Simulation summary

When dissociative electron attachment to gas-phase SnH₃Cl yielding Cl⁻ and SnH₃ is calculated with r²SCAN-D4//ωB97X-D3(BJ) (remark: not checked against measurements), the E_th (thermochemical, 0 K) is 0.34 eV. We ran ωB97M-V//ωB97X-D3(BJ) on the gas-phase ion-pair formation e⁻ + PH(NMe2) → PH⁻ + NMe2⁺ + e⁻ (remark: not checked against measurements; a ground state's spin is unsure; the ion is taken intact, though it has a lower isomer) and found that its E_th (thermochemical, 0 K) is 10.79 eV. When Nb–O bond scission on electron attachment to gas-phase NbO giving Nb⁻ and neutral O is calculated with PBE0-D3(BJ)//ωB97X-D3(BJ) (remark: not checked against measurements; an atom's spin-orbit lowering may be too small), the E_th (thermochemical, 0 K) is 6.84 eV. We ran B2GP-PLYP-D3(BJ)//ωB97X-D3(BJ) on the gas-phase dissociative ionization e⁻ + GaCl(NEt2) → GaCl + NEt2⁺ (rearranged) + 2 e⁻ (remark: not checked against measurements) and found that its E_th (thermochemical, 0 K) is 5.99 eV. When the F⁻ + SiCl₃⁺ ion-pair channel of gas-phase SiFCl₃ under electron impact is calculated with CCSD(T)//ωB97X-D3(BJ) (remark: not checked against measurements), the E_th (thermochemical, 0 K) is 11.16 eV. When the SnI₂⁻ + Cl dissociation channel of electron attachment to an isolated SnClI₂ molecule is calculated with CCSD(T)//ωB97X-D3(BJ) (remark: not checked against measurements), the E_th (thermochemical, 0 K) is 0.14 eV. We ran PBE0-D3(BJ)//ωB97X-D3(BJ) on dissociative electron attachment to gas-phase CrO₂Br yielding O⁻ and CrOBr (remark: not checked against measurements; the double hybrid and the other functionals disagree) and found that its E_th (thermochemical, 0 K) is 2.85 eV. When the gas-phase dissociative ionization e⁻ + BMeCl2 → BMeCl⁺ + Cl + 2 e⁻ is calculated with r²SCAN-D4//ωB97X-D3(BJ) (remark: not checked against measurements), the E_th (thermochemical, 0 K) is 11.87 eV. When the gas-phase dissociative electron attachment e⁻ + MoCl2(NMe2) → MoCl(NMe2) + Cl⁻ is calculated with CCSD(T)//ωB97X-D3(BJ) (remark: not checked against measurements), the E_th (thermochemical, 0 K) is 0.75 eV. When the gas-phase dissociative ionization e⁻ + GeH(NMe2) → GeH⁺ + NMe2 + 2 e⁻ is calculated with ωB97M-V//ωB97X-D3(BJ) (remark: not checked against measurements), the E_th (thermochemical, 0 K) is 10.95 eV. We ran ωB97M-V//ωB97X-D3(BJ) on the gas-phase dissociative electron attachment e⁻ + AlH3(NEtMe2) → AlH3⁻ + NEtMe2 (remark: not checked against measurements) and found that its E_th (thermochemical, 0 K) is 1.08 eV. We ran ωB97M-V//ωB97X-D3(BJ) on the gas-phase dissociative electron attachment e⁻ + In(dmp) → In + dmp⁻ (dmp: 3-dimethylaminopropyl) (remark: not checked against measurements) and found that its E_th (thermochemical, 0 K) is 2.43 eV. We ran ωB97M-V//ωB97X-D3(BJ) on the gas-phase dissociative electron attachment e⁻ + As(OEt)3 → As(OEt)2⁻ + OEt (remark: not checked against measurements; a structure keeps a stray imaginary mode) and found that its E_th (thermochemical, 0 K) is 2.27 eV. When the gas-phase dissociative ionization e⁻ + Ga(dmae) → Ga⁺ + dmae + 2 e⁻ (dmae: 2-dimethylaminoethoxo) is calculated with PBE0-D3(BJ)//ωB97X-D3(BJ) (remark: not checked against measurements), the E_th (thermochemical, 0 K) is 10.24 eV. We ran ωB97M-V//ωB97X-D3(BJ) on the gas-phase electron-impact dissociative ionization RuCl₄ + e⁻ → Cl⁺ + RuCl₃ + 2e⁻ (remark: not checked against measurements; a ground state's spin is unsure) and found that its E_th (thermochemical, 0 K) is 15.38 eV. We ran r²SCAN-D4//ωB97X-D3(BJ) on the gas-phase dissociative electron attachment e⁻ + Hacac → CH3C(CH)OH + CH3CO⁻ (parent molecule: acetylacetone (enol)) (remark: not checked against measurements) and found that its E_th (thermochemical, 0 K) is 4.35 eV.